Calculated properties

Calculations on CaSn<sub>3</sub>Zn<sub>2</sub>O<sub>6</sub> (Cmm2) with HSE06+D3(BJ) yield a calculated E<sub>g</sub> of 1.19 eV.
With HSE06, we obtain for MnNi<sub>2</sub>In<sub>3</sub> (P4/mmm) (at 1.5 GPa) a calculated E<sub>g</sub> of 0.00 eV.
With r2SCAN, we obtain for Ti4CN3 (Cmmm) (-1.6% uniaxial strain along [010]) a calculated E<sub>g</sub> of 0.00 eV.
Calculations on Zr<sub>5</sub>C<sub>4</sub>O (R-3m) with HSE06 yield a calculated E<sub>g</sub> of 0.00 eV.
With optPBE-vdW, we obtain for ordered NbS<sub>0.5</sub>Se<sub>0.5</sub>Te (P3m1) (P3m1 order with 0% unlike pairs) a calculated E<sub>g</sub> of 0.00 eV.
With HSE06, we obtain for Sr<sub>2</sub>CuNi<sub>3</sub>P<sub>4</sub> (P-4m2) a calculated E<sub>g</sub> of 0.00 eV.
Calculations on Ag<sub>2</sub>ZnGeSe<sub>4</sub> (Pmn2<sub>1</sub>) with HSE06 yield a calculated E<sub>g</sub> of 1.01 eV.
With r2SCAN, we obtain for La<sub>4</sub>O<sub>3</sub> (I4/mmm) a calculated E<sub>g</sub> of 0.00 eV.
With PBEsol, we obtain for Cu<sub>2</sub>InO<sub>4</sub> (I4<sub>1</sub>/a) a calculated E<sub>g</sub> of 0.00 eV.
Calculations on ordered ZrSe<sub>0.25</sub>S<sub>1.25</sub>Te<sub>0.5</sub> (P1) with rVV10 yield a calculated E<sub>g</sub> of 0.00 eV.
With PBEsol, we obtain for Mn<sub>3</sub>CoNi<sub>4</sub> (P4/mmm) (-1.5% biaxial strain in the (001) plane) a calculated E<sub>g</sub> of 0.00 eV.
Calculations on a sheet of ZrS<sub>2</sub> (zirconium disulfide) with HSE06 yield a calculated E<sub>g</sub> of 2.08 eV.